According to CCSD(T)//ωB97X-D3(BJ), e + SiF2Br2 → F + SiFBr2+ + 2e (dissociative ionization, gas phase) (remark: not checked against measurements) has a thermochemical reaction threshold ΔE(0 K) of 14.57 eV.

At the PBEsol level, the band of the bend of OH bonded to Si (the lower in wavenumber of 2 such; one mode per cell) at the reacting site before the step O-H* + O-Hf(C5H5)(NMe2)2* → (O)2Hf(C5H5)(NMe2)* + HNMe2 (earlier: HfCp(NMe2)3 binds at O-H and loses NMe2 as HNMe2) on a-SiO2 terminated by OH at an areal density of 4.1 nm⁻² (1.5 nm² supercell) (remark: not checked against measurements; one small patch, and a learned potential made the glass; rough, from few k-points) shows a sum of the two in-plane components of the infrared intensity per cell of 31 km/mol.

At the rev-vdW-DF2 level, the reaction Al(CH3CH(CH2)CH3)2Cl* → Al(CH3CH(CH2)CH3)Cl* + CH3CH(CH2)CH3* on Al-terminated Al3Ta(110) (remark: this method missed its lab check; the top lies below the separated reactants or products) shows a transition-state energy relative to the gas-phase reactant of -1.63 eV.

At the RPBE level, Sb incorporated on the Ni sublattice in NiSi2 in Fm-3m (remark: not checked against measurements) shows a triply degenerate eigenvalue of the elastic dipole tensor (> 0 for dilatation of the crystal) of 24.5 eV.

According to r2SCAN, N on O's site in a stack of amorphous HfO2 between TaN(001) electrodes with 4.8 more O per nm² (2.1 Å from the electrode's outer plane at interface 1, at a site bonded to 2 Hf + 1 Ta, 8.0×10¹³ per cm²) (remark: one site in one model) has a defect-to-electrode electron transfer (Bader charge analysis) of -0.31, a d_min of the N atom (bond to Ta) of 1.85 angstrom and a Bader charge of the N atom of -1.57 e.

According to a mean-field microkinetic model on RPBE//rev-vdW-DF2 (worse than guessing on published processes), thermal ALD of RuAl on Al-terminated RuAl(100) from Ru(Me-amd)2(CO)2, then Al(CH3)3, then H2 (doses: 10 Pa for 2 s then 100 Pa for 10 s then 100 Pa for 10 s, with 5 s purges, Me-amd: N,N'-dimethylacetamidinate) (remark: this model missed its lab check; depends on steps whose barriers are unknown; growth from the precursor alone may be false; the precursor already loosens a ligand as it lands; the model has no sink for the precursor's carbon, so any that stays limits growth; no growth of RuAl; that may be false, as this functional puts deposition too far uphill) has a net growth per cycle (GPC) of Al at 100 °C of 0.00 atoms/nm² and a net growth per cycle (GPC) of Ru at 100 °C of 0.00 atoms/nm².

According to rev-vdW-DF2, the reaction CHNH* → CNH* + H* on Ru/Si-terminated CsCl-type RuSi(110) has a length of the breaking C-H bond in the transition state of 1.57 angstrom, an imaginary frequency of the transition state (magnitude, rigid slab) of 680 cm^-1, a q_Bader(ads) at the TS of -1.06 e and a ZPVE correction to the forward barrier height of -0.14 eV.

According to PBEsol, an anatase cell of 8 TiO2 units with 2 Y and 1 W occupying Ti positions (most favorable arrangement found, no external stress) (remark: the same calculation in r2SCAN+rVV10 missed its lab check; the anatase cell is partly reconstructed; these methods wrongly put other TiO2 phases below rutile) has an E_rel (rutile reference) of -104.0 meV per formula unit.

At the HSE06 level, C incorporated on the O sublattice in monoclinic ZrO2 in P2_1/c (lowest-energy configuration for each charge state) (remark: not checked against measurements) shows a minimum eigenvalue of the elastic dipole tensor P(q = -2), electron chemical potential at the VBM (positive for a defect that expands the host) of 3.6 eV, an elastic dipole tensor, middle principal component, q = -2, EF at VBM, positive if the defect expands the lattice of 6.9 eV and a maximum principal elastic dipole, charge -2, EF − E_VBM = 0 (positive for expansion) of 14.8 eV.

According to harmonic transition-state theory on optB88-vdW//rev-vdW-DF2, the decomposition of chemisorbed or physisorbed SiH3I to surface-bound SiH2I and H on Si/Ti-terminated Ti5Si3(0001) (remark: the same calculation in rev-vdW-DF2 missed its lab check on barriers; the program warned about an electronic state; an adsorbate has partly split; the barrier may be too low, as DFT didn't follow the whole path; it probably has a faster way to split) has a lg(k_fwd/s⁻¹) at 200 °C of 9.5, a lg(k_fwd/s⁻¹) at 300 °C of 10.2 and a lg(k_fwd/s⁻¹) at 400 °C of 10.7.

At the HSE06 level, a near-interface O vacancy with both H and F added, for a-Al2O3 on a-In3GaZn2O8 (0.4 Å from interface 1 on the amorphous Al2O3 side) (remark: one site in one model; a lower structure may be missing; not checked against measurements) shows a binding energy (positive if bound) relative to a free H atom and a free F atom (charge +2 before and after) of 7.43 eV, a binding energy (positive if bound) relative to a free H atom and a free F atom (Fermi level at the VBM of amorphous In3GaZn2O8) of 7.43 eV, a binding energy (positive if bound) relative to a free H atom and a free F atom (Fermi level at mid-gap of amorphous In3GaZn2O8) of 7.43 eV and a binding energy (positive if bound) relative to a free H atom and a free F atom (Fermi level at the CBM of amorphous In3GaZn2O8) of 7.43 eV.

At the optB88-vdW//r²SCAN+rVV10 level, the reaction N-H* + Hf(NO3)4 → N-Hf(NO3)3* + HNO3 on β-Si3N4(0001) surface terminated with 6.0 OH nm⁻² and 6.0 NH nm⁻² (1.50 nm² surface unit cell) (remark: r2SCAN+rVV10 missed its lab check on barriers; includes a surface proton's move; other bonds change too; the slab has a lower form) shows an activation barrier from the adsorbed state of 2.13 eV.